Ag4Zn5Sn (Immm)
functional: r2SCAN meta-GGA
C_abs/V of a small sphere in water (400–700 nm): 17 μm²/μm³
C_abs/V of a small sphere in water (700–1350 nm): 2.3 μm²/μm³